First-principles data

Task: estimate the GGA-PBEsol result for TaTiW₄ (C2/m, no. 12) (+1.6% axial strain in the [010] direction).
Answer: electronic density of states near the Fermi level (within about 0.2 eV) 0.685 states/eV per atom, elastic strain energy 3.814 meV/atom and uniaxial tensile stress (negative in compression) 4.745 GPa